Calculated properties

trigonal ordered CrS₁.₅Se₀.₅ [P3m1] by optB88-vdW -> average volume per atom 17.3 Å³/atom
Pt3Au3NiSn [Amm2] by SevenNet-l3i5 (machine-learned potential) -> formation energy from the elements -0.09 eV per atom
triclinic LuPd₃Au [P1], P1 order with 39% unlike pairs by PET-OMAD-S (machine-learned potential) -> total energy with respect to the Cm-ordered phase 7.400 meV/atom
orthorhombic Mn₅NiCo₆ [Cmmm] by MACE-MPA-0 (machine-learned potential) -> polycrystalline shear modulus in the Voigt-Reuss-Hill approximation 86.20 GPa, Young's modulus (Voigt–Reuss–Hill average) 220.2 GPa, Poisson's ratio from the Hill-averaged bulk and shear moduli 0.277, isotropic aggregate VP 5.853 km s⁻¹, speed of sound (shear waves, polycrystal) 3.251 km s⁻¹, Debye temperature from elastic wave velocities 475.4 K